| Crystal | Case | Theory | Remark | Result |
|---|---|---|---|---|
| a-InZnO (In:Zn = 1:5) | Zn atom (neighbours O at 1.90, 1.92 and 2.12 Å; H at 1.73 Å; nearest metal In at 2.77 Å; 1.73 Å from the defect) at an O vacancy holding one H (charge -1; as H on metal; the missing O was bonded to 1 In and 3 Zn; nearest metals Zn at 1.7 Å, Zn at 1.9 Å, In at 2.1 Å, Zn at 2.6 Å and Zn at 2.9 Å) | HSE06 on r2SCAN geometries | such values missed their lab check; a learned potential made the glass; it may ionize in a larger cell; metals trap two of the electrons, and in HSE06 such forms are almost never as stable as charge +1 | ⁶⁷Zn NQCC (C_Q) -27.7 MHz; η_Q 0.62 |
| AlBr at Al-terminated ZrAl3(110) (D0₂₃ phase) | - | RPBE//rev-vdW-DF2 | the same calculation in rev-vdW-DF2 missed its lab check; some starts fell apart, so it may be short-lived | E_ads (negative if bound) -1.64 eV; energy of formation from Al(s), HBr(g) and H2(g) -1.33 eV |
| β-Si3N4(0001) with NH2 and NH coverages of 6.0 and 6.0 nm⁻² | band of the umbrella of CH3 bonded to N (2 modes per cell) at the reacting site after the step N-Hf(NH2)(NMe2)2* + NH3 → N-Hf(NH2)2(NMe2)* + HNMe2 (earlier: Hf(NMe2)4 binds at N-H and loses NMe2 as HNMe2, then NH3 replaces the grafted group's NMe2 with NH2, releasing HNMe2), 1.5 nm² supercell | rev-vdW-DF2 | such values missed their lab check in r2SCAN+rVV10; the product may have lower forms | intensity-weighted mean harmonic frequency 1407 cm⁻¹ |
| Sr-Sn co-doped wurtzite AlN with 25% Sr and 25% Sn on the cation sites | cell relaxed to zero stress, single Al24Sr12Sn12N48 SQS, lowest-energy polarization inversion path found with no imposed uniformity, 48 f.u. | DFT-LDA | not checked against measurements | polarization switching barrier 43.1 meV per formula unit |
| lone Br atom on free-standing graphene missing two adjacent carbon atoms | - | transition-state theory on RPBE-D3(0) on r2SCAN+rVV10 geometries | not checked against measurements; bonds of the sheet break open; the atom probably desorbs more easily than it passes; rough, by a factor of ten or more; no tunnelling | log10 of the jump frequency in s⁻¹ from the landing site over the through-membrane barrier at 25 °C -34.2; log10 of the jump frequency in s⁻¹ from the landing site over the through-membrane barrier at 400 °C -8.7 |
| amorphous In-Ga-Zn oxide (In:Ga:Zn = 1:3:2) | Ga atom (bonded to 4 O at 1.81 to 1.87 Å) (the lower in coupling of 2 such), defect-free, quenched sample 8 | HSE06 on r2SCAN geometries | such values missed their lab check; a learned potential made the glass | ⁷¹Ga C_Q -15.4 MHz |
| aluminium nitride (AlN) | Sr_Al center, N↑ − N↓ equivalent to 1 μB at q = 0 and 0 μB at q = -1 | DD-r2SCAN | such values missed their lab check | vertical emission energy for radiative electron capture at charge state 0 3.89 eV; optical ionization energy (vertical) for electron detrapping from charge -1 5.67 eV; vertical emission energy for radiative hole capture at charge state -1 0.98 eV; vertical hole photoionization energy of the defect in charge state 0 2.76 eV |
| a-InGaZnO (In:Ga:Zn = 1:1:2) | O atom (bonded to 2 In and 1 Ga; 3.78 Å from the defect) at an O vacancy holding two H (charge 0; as two H on metals; the missing O was bonded to 2 In and 2 Zn; nearest metals Zn at 1.8 Å, In at 2.2 Å, In at 2.4 Å, Zn at 2.6 Å and Ga at 3.3 Å) | DFT (r2SCAN) | not checked against measurements; a learned potential made the glass; with the core hole its sign may differ | initial-state O 1s binding energy relative to the average for oxygen in the defect-free film 0.09 eV; initial-state ΔBE(O 1s) vs. the same atom without the defect 0.08 eV |